Calculated properties

compound & space group & case & method & remark & smallest eigenvalue of the on-site force-constant matrix of K [eV/Å²] & K self-force constant in the principal direction of intermediate stiffness [eV/Å²] & on-site force constant of K along the stiffest direction [eV/Å²] \\
\hline
beta-Si$_3$N$_4$ & No. 176 & K$_{\mathrm{Si}}$, charge -3, K relaxed off the site, like an interstitial beside a vacancy & r2SCAN & rough, as a distortion around the defect is nearly unstable & 3.1 & 8.2 & 16.1 \\